Simulation summary

We ran r²SCAN+rVV10 on (001)-oriented polar orthorhombic Hf0.5Zr0.5O2 (space group Pca2_1) between short-circuited titanium-terminated TiC(111) electrodes (cation-ordered monodomain film of 8 cation layers, rocksalt TiC electrodes strained to the film lattice, sharp interfaces, P relative to cubic fluorite) (remark: not checked against measurements; the film became distorted at an interface) and found that its E⊥ in the film (normal to the film plane, negative if opposing P) is -2.7 MV/cm.

We ran PBEsol on r²SCAN+rVV10 geometries on a metal-ferroelectric-metal stack of (001)-oriented Pca2_1 Hf0.5Zr0.5O2 and Si-terminated MoSi2(001) at zero bias (8 cation planes thick, ordered alloy, tetragonal MoSi2 strained to fit the film, abrupt single-domain model, polarization counted from cubic fluorite) (remark: not checked against measurements) and found that its E⊥ in the film (normal to the film plane, negative if opposing P) is 5.3 MV/cm.

We ran LDA on r²SCAN+rVV10 geometries on a shorted capacitor of polar (Pca21) Hf0.5Zr0.5O2 (111) between Rh(111) electrodes (10 cation planes thick, ordered alloy, fcc Rh strained to fit the film, abrupt single-domain model, polarization counted from cubic fluorite) (remark: not checked against measurements) and found that its E⊥ in the film (normal to the film plane, negative if opposing P) is 0.3 MV/cm.

When a metal-ferroelectric-metal stack of (001)-oriented Pca2_1 Hf0.5Zr0.5O2 and Si-terminated CoSi2(001) at zero bias (8 cation planes thick, ordered alloy, fluorite-type CoSi2 strained to fit the film, abrupt single-domain model, polarization counted from cubic fluorite, with 1/2 F added for each outermost cation at its top interface, polarized toward the top interface) is calculated with RPBE on r²SCAN+rVV10 geometries (remark: not checked against measurements; the electrode is strained by up to 5.1%), the E⊥ in the film (normal to the film plane, negative if opposing P) is 0.0 MV/cm.